First-principles data

gas-phase reaction AgCl(CNMe) → AgCl + CNMe, CNMe: methyl isocyanide by a collision-limit estimate on ωB97M(2)//PBE0-D3(BJ) (remark: not checked against measurements) → log10 of an upper bound on the high-pressure rate constant in s⁻¹ (200 °C) -0.4, log10 of an upper bound on the high-pressure rate constant in s⁻¹ (300 °C) 2.7, log10 of an upper bound on the high-pressure rate constant in s⁻¹ (400 °C) 4.9
atomic H coadsorbed with a pre-existing CH2CHCH2 adlayer (6.3 nm⁻²) on Si-terminated CoSi2(111), slab cell with a surface area of 1.12 nm² by r²SCAN+rVV10//rev-vdW-DF2 (remark: the same calculation in rev-vdW-DF2 missed its lab check on clean surfaces; the surface itself rearranges; the search may have missed a lower arrangement of the layer) → formation energy (against H2(g)) -0.34 eV, change in adsorption energy from the clean surface (positive if weaker) 0.16 eV
Cu adatom on Al/Cu-terminated θ-CuAl2(101), topmost atoms moved to the most favorable positions found, as-cut periodicity retained by PBEsol (remark: the same calculation in r2SCAN missed its lab check on pure metals' adatoms; its lowest form is Cu on Al's site plus Al adatom; a lower path may exist; this form of the face wouldn't be stable in equilibrium; the path runs obliquely to this direction) → migration barrier (along [-1-11]) 1.08 eV, activation energy of diffusion, formation plus migration (along [-1-11], stoichiometric crystal at 300 °C) 1.27 eV, migration barrier counted from the lowest metastable state on its path (along [-1-11]) 0.76 eV, migration barrier (across [-1-11]) 1.08 eV, activation energy of diffusion, formation plus migration (across [-1-11], stoichiometric crystal at 300 °C) 1.27 eV, migration barrier counted from the lowest metastable state on its path (across [-1-11]) 0.76 eV
IrIn3 (space group Pnma), r2SCAN structure, axes c < a < b by LAK → mean Fermi velocity 5.84 ×10⁵ m/s
single gas-phase pair of neutral Mg and Co atoms, lowest unrestricted SCF solution located by scalar-relativistic r²SCAN → net number of unpaired spins (1 Å apart) 1, net number of unpaired spins (1.1 Å apart) 1, net number of unpaired spins (1.2 Å apart) 1, net number of unpaired spins (1.3 Å apart) 1, net number of unpaired spins (1.8 Å apart) 3, net number of unpaired spins (2 Å apart) 3
Pca2_1 HfO2:(Gd,Ge) with 12.5% Gd and 6.25% Ge on the cation sublattice and 3.12% charge-compensating V_O on the O sublattice, at zero stress, single quasirandom Hf26Gd4Ge2O62 supercell without domain walls, tensor axes: 1 long axis, 3 along P (P = 0 in fluorite) by r2SCAN (remark: not checked against measurements) → elastic constant C44 67 GPa, elastic constant C55 61 GPa, elastic constant C66 90 GPa
InAs (space group F-43m), slip by 1/2[1-10] on (110) by HSE06 on r²SCAN geometries (remark: not checked against measurements; the cell has little or no gap) → unstable stacking fault energy (relaxed only along the normal) 1134 mJ/m²
gas-phase reaction Li(NEt2) → Li + NEt2 by r²SCAN-D4//PBE0-D3(BJ) (remark: not checked against measurements) → bond dissociation enthalpy at 298 K 225.2 kJ/mol
hexagonal tantalum mononitride (space group P-6m2), F bound to the Ta vacancy, F coordinated by 2 Ta and 4 N by r2SCAN (remark: not checked against measurements) → binding energy of interstitial F to the vacancy (positive if they attract, without zero-point energy) 3.44 eV, binding energy of interstitial F to the vacancy (positive if they attract, with zero-point energy) 3.46 eV
amorphous oxide of In and Zn in the atomic ratio 1:2, Zn atom (bonded to 5 O and 1 H; to 5 O without the defect; 1.75 Å from the defect) at interstitial H (charge -1; as H on metal; nearest metals Zn at 1.7 Å, Zn at 1.7 Å, Zn at 1.8 Å, Zn at 2.8 Å and In at 3.2 Å) by r2SCAN (remark: such values missed their lab check; a learned potential made the glass; it may ionize in a larger cell; usually not the lowest form at this charge) → quadrupole coupling C_Q of ⁶⁷Zn 18.0 MHz, field-gradient asymmetry η 0.14
an isolated pair of neutral C and Cl atoms, lowest electronic state found by scalar-relativistic r²SCAN → highest occupied orbital energy (0.35 Å apart) -2.99 eV, highest occupied orbital energy (0.4 Å apart) -3.04 eV, highest occupied orbital energy (0.45 Å apart) -3.01 eV, highest occupied orbital energy (0.5 Å apart) -2.94 eV, highest occupied orbital energy (0.6 Å apart) -3.35 eV, highest occupied orbital energy (0.7 Å apart) -4.00 eV
single gas-phase pair of neutral B and Cr atoms, pair energy minus the sum of the isolated-atom energies, lowest state found by scalar-relativistic ωB97M-V (remark: not checked against measurements) → interaction energy (0.1 Å apart) 8768.3 eV, interaction energy (0.125 Å apart) 6149.5 eV, interaction energy (0.15 Å apart) 4525.5 eV, interaction energy (0.2 Å apart) 2650.2 eV, interaction energy (0.25 Å apart) 1651.1 eV, interaction energy (0.3 Å apart) 1082.0 eV
2H-MoS2 (space group P63/mmc), N on S's site, 2H polytype, at the measured lattice, charge -1 by r2SCAN → Bader charge of Mo (mean over 3 atoms 2.0 Å from the defect's centre) 1.39 e, Bader charge of S (one atom 2.7 Å from the defect's centre) -0.62 e, Bader charge of S (mean over 6 atoms 3.2 Å from the defect's centre) -0.65 e, Bader charge of Mo (mean over 3 atoms 3.8 Å from the defect's centre) 1.26 e, Bader charge of S (mean over 2 atoms 4.0 Å from the defect's centre) -0.62 e, Bader charge of S (one atom 4.1 Å from the defect's centre) -0.65 e
acetylacetone (enol) adsorbed on fluorinated wurtzite ZnO(10-10), with 11.9 F per nm², coverage 0.75 per nm², reacted: split into C5H7O2 (on Zn) and H (on O), 1 O-H bond opened by rev-vdW-DF2//r²SCAN+rVV10 (remark: not checked against measurements; the surface is metastable, as it has a lower form; other products may be lower) → reactive adsorption energy from the gas (negative if exothermic) -0.96 eV
(101) surface of α-cristobalite SiO2 with 4.9 Q³ silanols per nm², reaction O-GaMe2* + H → O-GaMe(CH2)* + H2 (hydrogen abstraction by a radical; following O-H* + GaMe3 → O-GaMe2* + CH4; the grafted Ga is bonded to one O and one OH of the surface), A_cell = 1.63 nm² by r²SCAN+rVV10 → highest occupied level of the slab (before the step, relative to vacuum) -6.75 eV, lowest unoccupied level of the slab (before the step, relative to vacuum) -1.49 eV, change in the cell's outward dipole (at the transition state, from the surface before the step) -0.09 e Å
an antiparallel bilayer of Bi2Se3 on InSe sliding from AbbA BaCbA to AbbA CbAcB stacking, sites lettered from the bottom, anions in capitals, strained to a common lattice by r²SCAN+rVV10 (remark: not checked against measurements) → lattice constant 4.071 Å, biaxial strain of the InSe layer 1.66 %, biaxial strain of the Bi2Se3 layer -1.35 %, change in the electrostatic potential step (vacuum above minus below) -17.7 mV, switchable 2D polarization (half the magnitude of the change in the vertical dipole per area) 0.078 pC/m, interlayer binding energy (in AbbA CbAcB stacking) 16.25 meV/Å²
gas-phase reaction Ir(CH2CHCH2)(CO)3 → Ir(CO)3 + CH2CHCH2 by a collision-limit estimate on CCSD(T)//PBE0-D3(BJ) with Lindemann falloff (remark: not checked against measurements; the program warned about an electronic state) → log10 of an upper bound on the rate constant in s⁻¹ (300 °C, in 100 Pa of N2) -5.1
adsorbate-free TiN(100) paired with non-crystalline SiO2 bearing 4.1 OH per square nanometre, initial uptake of RuO4 after the inhibitor benzotriazole (100 Pa; a layer with a one-molecule gap in each cell wherever it stays), partial pressure of the precursor: 10 Pa by transition-state theory on rev-vdW-DF2//r²SCAN+rVV10 (no better than guessing on published processes) (remark: this method missed its lab check on sticking probabilities; first steps on ideal surfaces, not a film's selectivity; one patch of a glass that a learned potential made; the limits are for a further step that takes 1 s or no time; the slab has a lower form; this approach missed its lab check on selectivity; uptake on SiO2 is rough; uptake on TiN(100) is rough) → lower limit of log10 of the uptake rate on TiN(100) over that on SiO2 (150 °C) -1.3, lower limit of log10 of the uptake rate on TiN(100) over that on SiO2 (250 °C) -1.1, lower limit of log10 of the uptake rate on TiN(100) over that on SiO2 (350 °C) -1.3, upper limit of log10 of the uptake rate on TiN(100) over that on SiO2 (150 °C) 0.8, upper limit of log10 of the uptake rate on TiN(100) over that on SiO2 (250 °C) 3.0, upper limit of log10 of the uptake rate on TiN(100) over that on SiO2 (350 °C) 4.2
Rh_6 on α-Al2O3(0001) with 15.3 μ-OH per nm² (hydroxylated surface), lowest-energy structure found, unreacted with the surface by HSE06+D3(BJ)//r²SCAN+rVV10 (remark: the same calculation in r2SCAN+rVV10 missed its lab check; the program warned about an electronic state) → binding energy per atom against isolated adatoms (positive if bound) 1.64 eV, binding energy per atom against free atoms (positive if bound) 2.69 eV, energy to split into adsorbed clusters of 4 and 2 atoms 3.20 eV
Al(CH3)3Cl* → Al(CH3)2Cl* + CH3* on Rh(211) by rev-vdW-DF2 → Al-C distance in the transition state (breaking bond) 2.70 Å, magnitude of the transition state's imaginary frequency (rigid slab) 79 cm-1, net Bader charge on the adsorbate in the transition state -0.15 e, zero-point correction to the forward barrier 0.03 eV
Co(CH2CHCH)(CO)3 adsorbed on Co(0001) by rev-vdW-DF2 → shortest bond from adsorbate Co to surface Co 2.33 Å, shortest bond from adsorbate C to surface Co 1.96 Å, shortest bond from adsorbate O to surface Co 2.18 Å, longest Co-C bond length within the adsorbate 2.10 Å, longest C-C bond length within the adsorbate 1.45 Å, C-H bond length within the adsorbate 1.14 Å
gas-phase reaction Al(CH3)ClF → AlCl + CH3F by r²SCAN+rVV10//PBE0-D3(BJ) (remark: the same calculation in ωB97M-V missed its lab check on main-group barriers) → activation enthalpy at 298 K (one step) 424.4 kJ/mol
Ni_2 cluster on the clean AlN(10-10) surface, lowest-energy structure found, unreacted with the surface by PBEsol (remark: the same calculation in r2SCAN+rVV10 missed its lab check) → binding energy per atom against isolated adatoms (positive if bound) 0.55 eV, energy to detach one atom as an isolated adatom 1.11 eV, energy per atom relative to the bulk metal 1.57 eV, binding energy per atom against free atoms (positive if bound) 3.89 eV
F on O's site in amorphous InGaZnO4 of low density (5.53 g/cm³), charge -1, as a fluoride ion, with two electrons trapped near it, with F bonded to Ga at 1.89 Å, Zn at 2.08 Å by r2SCAN (remark: a learned potential made the glass) → highest harmonic wavenumber of the defect's atoms, with the host held 440 cm-1, Bader charge of that F -0.81 e